First-principles data

Task: estimate the r²SCAN result for the (110) surface of Cr3Ir (Pm-3n) (ending in Cr over Cr and Ir and, on the other side, ending in Cr over Ir).
Answer: average surface energy of the two slab faces 2.44 J/m2 and mean tensile surface stress τ (in-plane average) -1.2 N/m

Q: What does r²SCAN give for a trigonal Ba₇Al₁₃(101̄0) slab (P3̄m1) (top layer Ba₃Al, then 2 Al and, on the other side, top layer 2 Al, then Ba₂Al₃, 2 Al and Ba₂Al₃)?
A: The average surface energy of the two slab faces is 0.68 J/m2 and the mean tensile surface stress τ (in-plane average) is 0.5 N/m.

Q: What does r²SCAN give for a cubic SrGeO₃(1 0 0) slab (top layer GeO₂, then SrO and, on the other side, top layer SrO, then GeO₂)?
A: The average surface energy of the two slab faces is 1.28 J/m2 and the mean tensile surface stress τ (in-plane average) is 2.7 N/m.

Q: What does r²SCAN give for a tetragonal Sr₅Ag₂Zn(0 0 1) slab (I4/mcm) (top layer Zn, then 2 Sr and, on the other side, top layer 2 Sr, then SrAg₂)?
A: The average surface energy of the two slab faces is 0.47 J/m2 and the mean tensile surface stress τ (in-plane average) is -0.3 N/m.

Q: What does r²SCAN give for the (100) surface of AuInCr4S8 (F-43m) (ending in half a plane of Au over 2 S)?
A: The average surface energy of the two slab faces is 0.54 J/m2, the occupied surface-state level above the bulk VBM is 0.16 eV and the mean tensile surface stress τ (in-plane average) is 0.2 N/m.

Q: What does r²SCAN give for a hexagonal CaZnGe(0001) slab (P6̄m2) (top layer Ca, then ZnGe and, on the other side, top layer ZnGe, then Ca, ZnGe and Ca)?
A: The average surface energy of the two slab faces is 1.16 J/m2 and the mean tensile surface stress τ (in-plane average) is -0.2 N/m.

Q: What does r²SCAN give for a tetragonal ErB₂C₂(1 0 0) slab (P4/mbm) (top layer Er, then B and, on the other side, top layer B, then C)?
A: The average surface energy of the two slab faces is 2.49 J/m2 and the mean tensile surface stress τ (in-plane average) is 0.1 N/m.

Q: What does r²SCAN give for a rhombohedral LaNi₃Al₉(101̄1) slab (R32) (top layer a half layer of Al, then Al and Ni)?
A: The average surface energy of the two slab faces is 1.58 J/m2 and the mean tensile surface stress τ (in-plane average) is 1.5 N/m.

Q: What does r²SCAN give for a rhombohedral Zr₃Pd₄(112̄0) slab (R3̄) (top layer 2 Pd, then Zr and, on the other side, top layer Zr, then Pd)?
A: The average surface energy of the two slab faces is 1.65 J/m2 and the mean tensile surface stress τ (in-plane average) is 1.4 N/m.

Q: What does r²SCAN give for the (100) surface of spinel MgRh2O4 (Fd-3m) (ending in half a plane of Mg over 2 O)?
A: The average surface energy of the two slab faces is 1.65 J/m2, the occupied surface-state level above the bulk VBM is 0.38 eV, the offset of the empty surface band minimum below the bulk CBM is 0.65 eV and the mean tensile surface stress τ (in-plane average) is 1.3 N/m.

Q: What does r²SCAN give for the (111) surface of ScMgCo4 (F-43m) (ending in half a plane of Co over Sc and, on the other side, ending in half a plane of Co over Mg)?
A: The average surface energy of the two slab faces is 1.95 J/m2 and the mean tensile surface stress τ (in-plane average) is 2.2 N/m.

Task: estimate the r²SCAN result for an orthorhombic Ga₂GeO₄(1 0 0) slab (Ama2) (top layer GeO, then O and, on the other side, top layer O, then Ga).
Answer: average surface energy of the two slab faces 0.68 J/m2, offset of the empty surface band minimum below the bulk CBM 0.33 eV and mean tensile surface stress τ (in-plane average) 0.3 N/m

Q: What does r²SCAN give for a hexagonal Ni₂Si(112̄0) slab (P6̄2m) (top layer Ni, then 2 Ni and, on the other side, top layer 2 Ni, then 3 Si)?
A: The average surface energy of the two slab faces is 2.39 J/m2 and the mean tensile surface stress τ (in-plane average) is 3.2 N/m.

Task: estimate the r²SCAN result for an α-IrSn₄(101̄1) slab (top layer 4 Sn, then Sn and, on the other side, top layer Sn, then 2 Sn).
Answer: average surface energy of the two slab faces 0.69 J/m2 and mean tensile surface stress τ (in-plane average) 1.5 N/m

Q: What does r²SCAN give for a hexagonal TiCrAs(112̄1) slab (P6̄2m) (top layer 2 As, then 2 Ti and, on the other side, top layer CrAs, then Ti)?
A: The average surface energy of the two slab faces is 1.35 J/m2 and the mean tensile surface stress τ (in-plane average) is 1.3 N/m.

Q: What does r²SCAN give for a rhombohedral ScAuAl₄Ge₂(0001) slab (R3̄m) (top layer Al, then Au and, on the other side, top layer Al, then Ge)?
A: The average surface energy of the two slab faces is 1.05 J/m2 and the mean tensile surface stress τ (in-plane average) is 0.8 N/m.

Task: estimate the r2SCAN+U result for a rhombohedral Na₂Mn₃Cl₈(101̄1) slab (R3̄m) (top layer Na, then 2 Cl and, on the other side, top layer Cl, then Cl and 2 Mn).
Answer: average surface energy of the two slab faces 0.24 J/m2, occupied surface-state level above the bulk VBM 0.32 eV and mean tensile surface stress τ (in-plane average) 0.3 N/m

Task: estimate the r²SCAN result for a monoclinic Ca₈Ga₂Al(1 0 0) slab (C2/m) (top layer Ca, then Al and, on the other side, top layer Ca, then Ca and Ga).
Answer: average surface energy of the two slab faces 0.64 J/m2 and mean tensile surface stress τ (in-plane average) 0.7 N/m

Q: What does r²SCAN give for the (0001) surface of Nb3VSe6 (P6322) (ending in V over 3 Se and, on the other side, ending in 3 Se over 3 Nb)?
A: The average surface energy of the two slab faces is 0.89 J/m2 and the mean tensile surface stress τ (in-plane average) is 0.1 N/m.

Q: What does r²SCAN give for a cubic MgS(2 1 0) slab (F4̄3m) (top layer a half layer of S, then Mg)?
A: The average surface energy of the two slab faces is 0.91 J/m2, the occupied surface-state level above the bulk VBM is 0.76 eV, the offset of the empty surface band minimum below the bulk CBM is 0.21 eV and the mean tensile surface stress τ (in-plane average) is 0.6 N/m.

Task: estimate the r²SCAN result for a monoclinic ordered Ga₀.₂₅Al₀.₇₅N(0 1 0) slab (Pm) (top layer Al₂N₂, then GaAlN₂ and, on the other side, top layer GaAlN₂, then Al₂N₂).
Answer: average surface energy of the two slab faces 2.36 J/m2, occupied surface-state level above the bulk VBM 0.17 eV, offset of the empty surface band minimum below the bulk CBM 0.60 eV and mean tensile surface stress τ (in-plane average) -0.9 N/m

Q: What does r²SCAN give for an orthorhombic SrIn(1 1 1) slab (Fdd2) (top layer a half layer of In, then Sr and, on the other side, top layer a half layer of In, then Sr and In)?
A: The average surface energy of the two slab faces is 0.62 J/m2 and the mean tensile surface stress τ (in-plane average) is 0.4 N/m.

Task: estimate the r²SCAN result for a cubic Mg₅Pd₁₀Si₁₆(1 1 0) slab (F4̄3m) (top layer Si (out of 4 Si), then Mg₃Pd₄Si₄ and, on the other side, top layer 3 Si (out of 4 Si), then Mg).
Answer: average surface energy of the two slab faces 1.24 J/m2 and mean tensile surface stress τ (in-plane average) 0.7 N/m

Q: What does r²SCAN give for an orthorhombic NiCu₃(0 1 0) slab (Cmmm) (top layer 2 Cu, then NiCu and, on the other side, top layer NiCu, then 2 Cu)?
A: The average surface energy of the two slab faces is 2.01 J/m2 and the mean tensile surface stress τ (in-plane average) is 2.2 N/m.